Simulation summary

a-InGaZnO4 (cooling rate 270 K/ps), O atom (bonded to 1 Ga and 3 Zn; to 1 Ga and 2 Zn without the defect; 2.46 Å from the defect) at interstitial H (charge -1; as H on metal; nearest metals Zn at 1.7 Å, Zn at 1.7 Å, Zn at 2.4 Å, Zn at 2.5 Å and Zn at 3.0 Å); r²SCAN (remark: not checked against measurements; a learned potential made the glass; usually not the lowest form at this charge; without the cell's charged background, about 0.2 eV higher per unit of positive charge; with the core hole its sign may differ); initial-state O 1s binding-energy shift (relative to its element's mean in the defect-free film): -0.42 eV; initial-state O 1s binding-energy shift (relative to the same atom without the defect): -0.18 eV